Within DFT-PBEsol, tetragonal Yb₄Sb₂O in I4/mmm (remark: doubtful) is found to have a mean distance from the Yb site to its first shell of neighbours of 2.390 Å.